DFT results

Sr$_{8}$AuP$_{5}$ in I$\bar{4}$, neutral vacant P site (VP) (site 1 of 2), 28-atom host supercell by DFT (PBEsol) (remark: doubtful) => calculated widest gap near the Fermi level 0.690 eV
Ag$_{2}$HgGeSSe$_{3}$(010) surface in Cm, 8.3 Å thick by DFT (PBEsol) => ionization energy 5.8 eV
strontium dialuminate in C2/c, substitutional Hf impurity at the Sr site (HfSr), 1 of 4 replaced by TM (remark: doubtful: it includes the strain energy of another functional's geometry) => substitution energy 5.0 eV
MgNi$_{2}$P$_{2}$(100) surface in I4/mmm, 5.7 Å thick by DFT (PBEsol) => surface energy 1.2 J/m²
V2Co3NiSi6 in R3m, neutral Si vacancy (site 3 of 6), 36-atom cell by DFT (PBEsol) => density of states within about 0.4 eV of the Fermi level 0.496 states/eV per atom
Nb$_{2}$Sn(001) surface in I4/mmm, 13.6 Å thick by DFT (PBEsol) => surface energy 3.3 J/m²
Al$_{2}$SiSe in I$\bar{4}$2d, substitutional Ge impurity at the Si site (GeSi), 1 of 8 replaced by DFT (PBEsol) => substitution energy -0.2 eV
Zn$_{2}$Ga$_{3}$Al$_{6}$ in R$\bar{3}$m, neutral antisite Ga on the Zn sublattice (GaZn), 44-atom host supercell by r2SCAN meta-GGA => largest shift of a host atom 0.035 Å
D019 Fe$_{3}$Sn, substitutional Cr impurity at the Fe site (CrFe), 1 of 18 replaced by HSEsol => density of states within about 0.4 eV of the Fermi level 0.372 states/eV per atom, spin polarisation near the Fermi level -28.03 %, net spin moment of the cell 51.92 μB, largest spin moment on one atom 3.325 μB
Zr4Zn3Al in P4/mmm, neutral Zn vacancy (site 1 of 2), 32-atom cell by r2SCAN meta-GGA => density of states within about 0.4 eV of the Fermi level 0.724 states/eV per atom
Co$_{2}$HfCSi in Cmcm, neutral interstitial C (C$_\text{i}$), 30-atom host supercell by r2SCAN meta-GGA => largest shift of a host atom 0.238 Å
Ga$_{3}$Al$_{4}$As$_{6}$Sb in Imm2, neutral interstitial Al (Al$_\text{i}$), 28-atom host supercell by vdW-DF-cx => calculated gap between filled and empty levels 0.000 eV
InGaPAs in Pm, neutral vacant Ga site (VGa) (site 3 of 3), 24-atom cell, μ$_{i}$ = μ$_{i}$(pure element) by SCAN (remark: doubtful: it includes the strain energy of another functional's geometry) => formation energy 4.0 eV
RbCdIrCl6 in P312, (11-20) surface, 9.8 Å film by DFT (PBEsol) => surface energy 0.4 J/m²
CdI2-type hafnium ditelluride, substitutional Ga impurity at the Hf site (GaHf), 1 of 9 replaced by rVV10 => substitution energy 2.4 eV
Mg$_{3}$RhCu$_{2}$(110) surface in P4/mmm, 8.9 Å thick by HISS (remark: doubtful: it includes the strain energy of another functional's geometry) => surface energy 1.3 J/m²
FeN4 in P-1, As substituting for N (3-fold site), 1 in 28 by HISS => net spin moment of the cell 0.000 μB, largest spin moment on one atom 0.261 μB
Ge$_{15}$C in P1, neutral vacant Ge site (VGe) (site 11 of 15), 32-atom host supercell by DFT (PBEsol) => density of states within about 0.4 eV of the Fermi level 0.205 states/eV per atom
CaAuAl$_{2}$ in Cmcm by PET-MAD-S 1.6 (machine-learned potential) => formation energy -0.6 eV per atom
Ti2Si3 in Fmmm, Sb substituting for Si (site 1 of 2), 1 in 18 by r²SCAN+SOC => density of states within about 0.4 eV of the Fermi level 0.372 states/eV per atom
MgGa$_{12}$(001) surface in Im$\bar{3}$, 11.6 Å thick by HSE06 hybrid DFT (remark: doubtful: it includes the strain energy of another functional's geometry) => surface energy 0.5 J/m²
AuAgSb in F$\bar{4}$3m, neutral antisite Sb on the Au sublattice (SbAu), 24-atom cell, μ$_{i}$ = μ$_{i}$(pure element) by HSE06 hybrid DFT (remark: doubtful: it includes the strain energy of another functional's geometry) => formation energy 1.1 eV
HfTiGe in P31m, neutral vacant Ge site (VGe) (next to 6 Hf and 3 Ti), 27-atom host supercell by HSE12s => density of states within about 0.4 eV of the Fermi level 0.501 states/eV per atom
SrInClBr2 in P21/m, (010) surface, 9.4 Å film by r2SCAN meta-GGA => electron affinity 2.2 eV